First-principles data

Crystal  Symmetry  Case  Functional  Remark  Result
F₂NiPt(112̄0) surface  R3̄m, rhombohedral  7.0 Å slab  PBEsol+SOC  doubtful: it includes the strain energy of another functional's geometry  surface energy σ 0.85 J m⁻²
Sc4CdAg  Cmmm  -  r2SCAN-L  -  mean density of states in a window of roughly ±0.4 eV centred on EF 1.407 states/eV per atom
NbRh₂Ru₄Ta  P4/mmm, tetragonal  substitutional Ti on the Nb site, 1 of 4 replaced  SevenNet-0 (machine-learned potential)  -  substitution energy E_sub -0.54 eV
ordered In₀.₂₅Ga₀.₇₅N  P4̄m2, tetragonal  neutral Ga antisite on the In site, supercell size: 32 atoms, reference: pure elements  r²SCAN  -  energy of formation -1.19 eV
O₅STa₂Zn  Pm, monoclinic  large pair separation  r2SCAN+SOC  -  computed widest gap in the density of states around EF 2.459 eV; computed gap between the highest occupied and lowest unoccupied levels 2.459 eV
InNiSb  F-43m  neutral Sb-on-Ni antisite, 24-atom cell  optB88-vdW  doubtful  mean density of states in a window of roughly ±0.4 eV centred on EF 0.458 states/eV per atom
IrNi₅(101̄0) surface  P6̄2m, hexagonal  3.8 Å slab  GGA-PBEsol  -  mean nearest-neighbour (NN) spacing 2.347 Å; distance between the top and bottom atomic planes of the slab 2.304 Å; minimum atomic pair distance r_min 2.291 Å
Sc2V2O7  C2/m  S substituting for O (2-fold site), 14.3% S  OFR2  -  computed widest gap in the density of states around EF 1.293 eV; computed gap between the highest occupied and lowest unoccupied levels 0.413 eV